Compound & Symmetry & System & Functional & Remark & Result \\
\hline
gaseous Ru(MeCp)2 & - & name: bis(methylcyclopentadienyl)ruthenium & PBE0-D3(BJ)//ωB97X-D3(BJ) & an electronic state is unsure & vertical ionization energy 7.01 eV \\
Mg$_{3}$Hg & R32, rhombohedral & relaxed using the r2SCAN functional & HSE06 + Boltzmann transport with a constant relaxation time & the same calculation in r2SCAN missed its lab check on Hall coefficients for a constant mean free path; the mean Hall coefficient's sign depends on the scattering that is assumed & ordinary weak-field Hall coefficient at 295 K (negative if electron-like) (field along a) -0.424 ×10⁻¹⁰ m³/C; ordinary weak-field Hall coefficient at 295 K (negative if electron-like) (field along c) 1.98 ×10⁻¹⁰ m³/C; ordinary weak-field Hall coefficient at 295 K (negative if electron-like) (averaged over directions) 0.379 ×10⁻¹⁰ m³/C \\
ZrF$_{4}$(-111) in the β phase & - & reaction Zr(CH3)2* + 2 F* → Zr vacancy + ZrF2(CH3)2(g) at a top Zr atom (originally bonded to 6 F), lateral cell area of 1.80 nm² & ωB97M-V//r2SCAN+rVV10 & not checked against measurements & desorption energy of the etch product 2.13 eV \\
elementary step CH$_{2}$CHCHCH$_{2}$* + O* → CH$_{2}$CHCHCH* + OH* on Ru(10-11) & - & - & harmonic transition-state theory on RPBE//rev-vdW-DF2 & - & log10 of the forward rate constant in s⁻¹ (200 °C, per site at unit coverages) 0.5; log10 of the forward rate constant in s⁻¹ (300 °C, per site at unit coverages) 2.8; log10 of the forward rate constant in s⁻¹ (400 °C, per site at unit coverages) 4.4; log10 of the backward rate constant in s⁻¹ (300 °C, per site at unit coverages) 5.2 \\